Simulation summary

r2SCAN predicts that GaAlO3 (Pna21) has a total magnetic moment per atom of 0.00 μB/atom.
r2SCAN predicts that PrNi4Ru (Cmmm) (remark: 4f moments left out) has a total magnetic moment per atom of 0.53 μB/atom.
r2SCAN gives TiSn3O8 (Pmm2) a total magnetic moment per atom of 0.00 μB/atom.
r²SCAN+U gives WMoO6 (R3) a total magnetic moment per atom of 0.00 μB/atom.
r²SCAN+rVV10 gives Mg(OH)F (R-3m) a total magnetic moment per atom of 0.00 μB/atom.
r2SCAN gives Sn3Ta7O20 (Cc) (remark: the magnetic order is undecided) a total magnetic moment per atom of 0.03 μB/atom.
r²SCAN+rVV10 gives HfI4 (C2/c) a total magnetic moment per atom of 0.00 μB/atom.
r²SCAN+U gives Ba2Ti13O22 (Cc) a total magnetic moment per atom of 0.00 μB/atom.
r²SCAN+rVV10 predicts that K2Si4O9 (P-421m) has a total magnetic moment per atom of 0.00 μB/atom.
r²SCAN+rVV10 predicts that Sr5Bi2Te2 (R3) has a total magnetic moment per atom of 0.00 μB/atom.
r2SCAN gives CuAu2TaS4 (P-42m) a total magnetic moment per atom of 0.00 μB/atom.
r2SCAN gives Pb2ZnSeF4 (Pmn21) a total magnetic moment per atom of 0.00 μB/atom.